With r²SCAN, we obtain for Rh3PtZn4 (#166) an average volume per atom of 13.5 Å3/atom.

Calculations on C10H15N3OS (#2) with r²SCAN+rVV10 yield a mean Bader basin volume V_Bader of C of 8.4 Å3, a mean Bader basin volume V_Bader of H of 6.2 Å3, a mean Bader basin volume V_Bader of O of 17.6 Å3, a mean Bader basin volume V_Bader of N of 15.9 Å3 and a mean Bader basin volume V_Bader of S of 23.7 Å3.

With r²SCAN+U, we obtain for Sr4Ta3VO12 (#229) an unscreened plasma energy of the conduction electrons of 2.27 eV, an energy of the lowest plasmon mode of 0.82 eV, a transparency window width above the plasmon energy of 0.42 eV, a localized surface plasmon resonance quality factor −ε1/ε2 at 633 nm of 0.62, a solar absorptance of an opaque sample of 69 % and a visible light transmittance of a 10 nm film of 84 %.

With r²SCAN, we obtain for TaNbWRu (#216) a heat of formation of -0.26 eV/atom.

With HSE, we obtain for Bi2AuO5 (P4/ncc) a calculated bandgap energy of 0.00 eV.

Calculations on NaCaTaS4 (#11) with HSE yield a calculated smallest direct gap of 3.25 eV, a calculated Eg^SOC of 3.13 eV and a calculated smallest same-k valence-to-conduction gap with SOC of 3.25 eV.

With r²SCAN, we obtain for Ta2Ni2Ir (#127) an average net Bader charge per Ta atom of 1.52 e, an average net Bader charge per Ni atom of -0.91 e and an average net Bader charge per Ir atom of -1.22 e.

With r²SCAN, we obtain for Li2DyYS4 (P2/m) a me* at 6° from the (100) plane normal of 0.57 mₑ and an effective mass of electrons in the plane perpendicular to that direction of 0.46 mₑ.